- near-interface O vacancy in interface model 2 of SiO2 on Si(001), 1.4 Å into the Si from interface 1, total charge 0, reaction: Si-Si + H2S → Si-SH + H-Si: r2SCAN meta-GGA (remark: one path at one site in one model; may include a change elsewhere in the stack; only H's modes are counted; not checked against measurements) zero-point correction to the forward barrier (with hydrogen) -0.114 eV, zero-point correction to the forward barrier (with deuterium) -0.080 eV, zero-point correction to the reverse barrier (with hydrogen) -0.092 eV, zero-point correction to the reverse barrier (with deuterium) -0.065 eV, zero-point correction to the reaction energy (with hydrogen) -0.022 eV, zero-point correction to the reaction energy (with deuterium) -0.015 eV
- regular As-As bond near the Al2O3/As-terminated GaAs(001) interface, 1.5 Å into the GaAs from interface 2, the lower As-terminated (001) face of GaAs against Al2O3, total charge +1, reaction: among the atoms of As-H-As, a step that breaks As-H, As-As and O-Al and forms As-As, As-Al and O-H: r2SCAN meta-GGA (remark: one path at one site in one model; a more direct path may be much lower; an end point may not be fully relaxed; more than one step, with one saddle converged; the products have a lower arrangement; only H's modes are counted; not checked against measurements) zero-point correction to the forward barrier (with hydrogen) -0.072 eV, zero-point correction to the forward barrier (with deuterium) -0.051 eV, zero-point correction to the reverse barrier (with hydrogen) -0.167 eV, zero-point correction to the reverse barrier (with deuterium) -0.118 eV, zero-point correction to the reaction energy (with hydrogen) 0.095 eV, zero-point correction to the reaction energy (with deuterium) 0.067 eV